First-principles data

Crystal	Space group	Case	Functional	Result
rhombohedral Sn4P3 (tetratin triphosphide)	R-3m	-	DFT (r2SCAN)	resistivity–mean free path product along the worst axis 31.6 ×10⁻¹⁶ Ω m²
orthorhombic ordered CsMg0.5Zn0.5Sb	Ibam	-	r²SCAN+rVV10	cesium 5p occupation number per atom 6.0; occupied Cs 5p band centre relative to the VBM -9.81 eV; zinc 3d occupation number per atom 10; occupied Zn 3d band centre relative to the VBM -7.00 eV; antimony 5s occupation number per atom 1.8; occupied Sb 5s band centre relative to the VBM -8.70 eV
monoclinic Cu2MgS2Se2Si	C2	-	DFT (r2SCAN)	C11 109 GPa; C12 61.4 GPa; C13 46.1 GPa; C22 101 GPa; C23 63.4 GPa; C33 112 GPa
Ti4SbAs2P	P-3m1	121Sb Mössbauer spectrum	DFT (r2SCAN)	δ(Sb) relative to InSb 1.15 mm/s; antimony nuclear quadrupole coupling e²Qq 2.78 mm/s; Sb-site Vzz -6.34 ×10²¹ V/m²; electric field gradient asymmetry η at the antimony nucleus 0.00
tetragonal CrPtTi2	P4/mmm	-	DFT (r2SCAN)	magnetization M 0.1 Bohr magnetons per atom
triclinic CsNiP	P-1	-	r²SCAN+rVV10	formation energy per atom -0.5 eV atom⁻¹
orthorhombic Cs2P2Zr	Ibam	-	r²SCAN+rVV10	average Bader charge of Cs 0.74 e; average Bader charge of Zr 1.78 e; average Bader charge of P -1.64 e
rhombohedral Ba3LiO6Os	R-3c	-	DFT (r2SCAN)	largest spin magnetic moment in an atom-centered sphere 1.35 Bohr magnetons; average spin splitting within 1 eV below the valence band maximum 0.004 eV; splitting between spin-up and spin-down bands averaged over the bottom 1 eV of empty states 0.006 eV; stabilization energy of the best altermagnetic state over the best competing magnetic state 6.0 meV per magnetic atom
tetragonal O5Te2Ti2Y2	I4/mmm	-	r²SCAN+rVV10	interband contribution to ε2 at 0.5 eV 1.5; interband contribution to ε2 at 0.75 eV 0.15; interband contribution to ε2 at 1 eV 0.33; interband contribution to ε2 at 1.25 eV 1.0; interband contribution to ε2 at 1.5 eV 1.6; interband contribution to ε2 at 2 eV 2.0
rhombohedral Au2Pt7Y3	R-3m	-	DFT (r2SCAN)	computed band gap in the presence of spin-orbit coupling 0.00 eV
monoclinic RhS3Sb	P21/m	-	hybrid DFT (HSE06)	computed VBM–CBM gap 0.6 eV
monoclinic CuIn2	C2/c	-	DFT (r2SCAN)	⟨V_Bader⟩(Cu) 15.3 Å^3; ⟨V_Bader⟩(In) 21.7 Å^3
trigonal BiRb2SbSn2	P3m1	-	r²SCAN+rVV10	E_hull 1 meV/atom; crystal binding energy relative to isolated atoms 2.71 eV atom⁻¹; calculated density 5.23 g/cm3; energy of formation including the spin-orbit interaction -0.383 eV atom⁻¹
monoclinic Al2Ba2Ge2P	C2/m	-	DFT (r2SCAN)	450 nm reflectance 41 %; 550 nm reflectance 37 %; 633 nm reflectance 36 %; 650 nm reflectance 36 %
trigonal AgCl6ThTl	P-31c	-	r²SCAN+rVV10	Tl-site Vzz -1.03 ×10²¹ V/m²; electric field gradient asymmetry η at the thallium nucleus 0.00; Ag-site Vzz 0.00 ×10²¹ V/m²; Th-site Vzz -5.05 ×10²¹ V/m²; electric field gradient asymmetry η at the thorium nucleus 0.00; Th quadrupolar coupling magnitude 380 MHz
tetragonal Cu2LaSi2	I4/mmm	-	DFT (r2SCAN)	colour parameter L* 74; CIELAB a* (+ red, − green) -1; CIELAB yellow-blue coordinate b* 0.00; C*ab 1
triclinic I3KTi	P1	-	r²SCAN+U+rVV10	magnetization M 0.0 Bohr magnetons per atom
triclinic C20H24F6N6O2Si	P-1	-	r²SCAN+rVV10	effective electron mass at 3° to the [110] direction 2.2 m₀; effective electron mass at 12° to the [1−10] direction 5.4 m₀; electron m* at 2° relative to the a–b plane normal 38 m₀
orthorhombic Co2Ni5Pd	Immm	-	DFT (r2SCAN)	magnetic moment at the Co site 2.06 Bohr magnetons; magnetic moment at the Pd site 0.23 Bohr magnetons
K2Cd2TeO6	C2/m	-	DFT (r2SCAN)	pressure coefficient of the band gap dE_g/dP 59.6 meV/GPa; computed volumetric deformation potential of the energy gap -3.95 eV; computed derivative of the smallest direct gap with respect to ln V -3.76 eV; hydrostatic bulk modulus 66.3 GPa
NiPtSi2	P21/m	-	DFT (r2SCAN)	⟨V_Bader⟩(Ni) 11.9 Å^3; ⟨V_Bader⟩(Pt) 19.8 Å^3; ⟨V_Bader⟩(Si) 11.2 Å^3
tetragonal AuGe4Pt3Y2	P-4m2	-	DFT (r2SCAN)	N(EF) 0.43 per eV per atom
trigonal CaF6Sn	P312	-	DFT (r2SCAN)	conduction-band effective mass 0.74 m₀
monoclinic Cs2LaPrSe4	P2/m	-	r²SCAN+rVV10	energy offset between the first and second valence bands 0.00 eV